First-principles data

N on O's site in amorphous InGaZnO4 of low density (5.53 g/cm³) (mean over sites) was studied in DD-PBE0 (remark: a learned potential made the glass; not checked against measurements, and a related check on crystals missed; a single hole may be bound too weakly), where its (+1/0) charge transition level below the CBM equals 1.35 eV, its (0/−1) charge transition level below the CBM equals 1.34 eV, its (+1/0) charge transition level above the VBM equals 2.26 eV and its (0/−1) charge transition level above the VBM equals 2.28 eV.